Pnma NiGe(101) on Fm-3m HfO2(110); r2SCAN+rVV10 with HSE06 band edges (remark: this method failed a lab check: a barrier's change between two metals on one substrate); electron injection barrier 2.11 eV; hole injection barrier 3.32 eV
body-centered cubic V(100)/tetragonal MgSiAs2(001); r2SCAN+rVV10 with HSE06 band edges (remark: this method failed a lab check: a barrier's change between two metals on one substrate); electron injection barrier 0.693 eV; hole injection barrier 1.06 eV